First-principles data

compound; space group; system; functional; LDA energy relative to the mixture of competing phases [meV/atom]
CaGa3; Pm-3m; compare: mixture; LDA against the same mixture; 126
FeNi2P2; P-4m2; compare: mixture; LDA against the same mixture; 98
SrBi; P6_3/mmc; compare: mixture; LDA against the same mixture; 22
CuBe2BS4; I-4; compare: mixture; LDA against the same mixture; 34